Computed values

| crystal | case | theory | remark | result |
|---|---|---|---|---|
| H/O/TiN(111) with a full O layer on the next-layer N sites and an H:O ratio of 1:3, H sitting on O | reaction O-H* + Ru(acac)2(CO)2 → O-Ru(acac)(CO)2* + Hacac (Ru(acac)2(CO)2 = bis(acetylacetonato)dicarbonylruthenium), 1.62 nm² cell | rev-vdW-DF2//r2SCAN+rVV10 | not checked against measurements | reaction energy from the separated reactants to the separated products -0.16 eV; annealed-surface reaction energy, separated reactants to separated products -0.38 eV |
| W(110) (clean surface) | reaction [C4H9S]* + Ru(tmm)(CO)3 → [C4H9S]Ru(tmm)(CO)2* + CO (Ru(tmm)(CO)3 = tricarbonyl(trimethylenemethane)ruthenium) at a full inhibitor layer of butanethiol (bound by BuSH → C4H9S* + ½ H2; 6.1 per nm²), less one molecule per cell,, 1.48 nm² cell, gas at 10 Pa | transition-state theory on optB88-vdW//r2SCAN+rVV10 | not checked against measurements; from a constrained structure, not a true saddle; the reference layer relaxed to a lower form; the top may be a constrained point on the way into the layer; with estimated vibrations | log10 of the first-order rate constant for reaction of the adsorbed species, in s⁻¹, at 250 °C -11.0 |
| a-HfO2 (F coverage: 6.7 nm⁻²) | reaction [C2H6N]* + MoO2Cl2 → Cl* + [C2H6N]MoO2Cl at a full inhibitor layer of (dimethylamino)trimethylsilane (bound by SiMe3(NMe2) + F* → C2H6N* + SiC3H9F; 2.5 per nm²), 1.19 nm² cell, gas at 10 Pa | transition-state theory on r2SCAN+rVV10 | not checked against measurements; from a constrained structure, not a true saddle; one patch of a glass that a learned potential made; the slab has a lower form; with estimated vibrations | lg(r_net / s⁻¹) per site, competing pathways excluded, T = 250 °C -0.9; lg(r_net / s⁻¹) per site, competing pathways excluded, T = 400 °C -0.9; lg(r_net / s⁻¹) per site, competing pathways excluded, T = 550 °C -0.9 |
| Ru(10-10) (clean surface) | MoO2Cl2 adsorbed on a full inhibitor layer of aniline (bound by aniline → C6H6N* + ½ H2; 3.3 per nm²), 0.92 nm² cell, gas at 10 Pa | transition-state theory on optB88-vdW//r2SCAN+rVV10 | not checked against measurements; its electronic state is in doubt; r2SCAN+rVV10's magnetism here may be an artefact; the inhibitors move aside, over an unknown barrier; with estimated vibrations | base-10 logarithm of the equilibrium fractional coverage of the intact adsorbate at 400 °C, without reactions -3.8 |
| methylated amorphous SiO2 (a model of SiOCH), with 2.8 Si-CH3 and 1.4 OH per nm², carrying the product of O-H* + Mo(cht)(CO)3 → O-Mo(CO)3(cht·H)* | reaction Mo(CO)3(cht·H)* + H2 → MoH(CO)3* + cht·H2, 1.45 nm² cell, gas at 10 Pa | transition-state theory on HSE06-D3(BJ)//r2SCAN+rVV10 | not checked against measurements; a higher saddle may lie on the way; one patch of a glass that a learned potential made; the precursor's own reaction is doubtful; the slab may have a lower form; with estimated vibrations | Arrhenius activation energy for reaction from the adsorbed state (250 °C) 0.95 eV; log10 of the first-order rate constant for reaction of the adsorbed species, in s⁻¹, at 250 °C 0.9; log10 of the reverse rate constant in s⁻¹ at 250 °C 1.1; log10 of the reactive sticking coefficient at 250 °C -12.0 |
| Cu(111) (clean surface) | reaction Ru(chd)(CO)3 → Ru(CO)3* + chd* (Ru(chd)(CO)3 = tricarbonyl(1,3-cyclohexadiene)ruthenium) at a full inhibitor layer of pyridine (bound by pyridine → C5H4N* + ½ H2; 4.7 per nm²), 1.48 nm² cell, gas at 10 Pa | transition-state theory on rev-vdW-DF2//r2SCAN+rVV10 | not checked against measurements; a surface atom is drawn up, over an unknown barrier; from a constrained structure, not a true saddle; with estimated vibrations | log10 of the first-order rate constant for reaction of the adsorbed species, in s⁻¹, at 250 °C -18.7 |